Calculated properties

| crystal | symmetry | functional | E<sub>f</sub> [eV/atom] |
|---|---|---|---|
| Ca4 I1 Sb1 Te2 | I4/mmm | r2SCAN+rVV10 | -1.70 |
| Sn2 Sr1 Te3 | Pmc2<sub>1</sub> | r2SCAN+rVV10 | -0.79 |
| Sn1 Te1 Y2 | P4/mmm | r2SCAN+rVV10 | -1.28 |
| Br12 Pb7 Se1 | R-3 | r2SCAN+rVV10 | -0.96 |
| Na4Ca2SiAs4 | Cc | r2SCAN+rVV10 | -0.85 |
| Ag2 Mg8 Pd1 | C2/m | DFT (r2SCAN) | -0.21 |
| Ga4 Pt4 Sc3 | Immm | DFT (r2SCAN) | -1.00 |
| Au4 Pt2 Sr1 | I4/mmm | DFT (r2SCAN) | -0.41 |
| CoPd12Au3 | P4/mmm | DFT (r2SCAN) | -0.04 |
| Ca3 Ir2 Si3 | Cmcm | DFT (r2SCAN) | -0.77 |
| Ba1 Ru3 Sn6 | Cmcm | DFT (r2SCAN) | -0.31 |
| C<sub>10</sub>H<sub>7</sub>Fe<sub>2</sub>NO<sub>7</sub>Se<sub>2</sub> | P-1 | r2SCAN+rVV10 | -0.47 |
| Pd7 V1 | I4/mmm | DFT (r2SCAN) | -0.18 |
| La4 Mg5 Sc1 | P4/mmm | DFT (r2SCAN) | -0.09 |
| Al2 Ga1 Rh1 Sc3 Si2 | Amm2 | DFT (r2SCAN) | -0.88 |
| Sr6SbSe4 | Cmcm | r2SCAN+rVV10 | -1.99 |
| Br2 Ca7 H12 | P-6 | DFT (r2SCAN) | -0.91 |
| CsMnFe2Br8 | Cm | r2SCAN+U+rVV10 | -1.05 |
| half-Heusler NbCoSb | F-43m | DFT (r2SCAN) | -0.20 |
| Ba2 H18 Mg7 | P-1 | DFT (r2SCAN) | -0.39 |
| Er9Fe10Ge10 | Immm | DFT (r2SCAN) | -0.57 |
| As3 Cu12 S16 V1 | R3c | DFT (r2SCAN) | -0.39 |
| Fe1 O6 Sc1 Sr3 | R-3c | r2SCAN+U | -3.00 |
| Al2 K3 P3 | P2<sub>1</sub>/m | r2SCAN+rVV10 | -0.73 |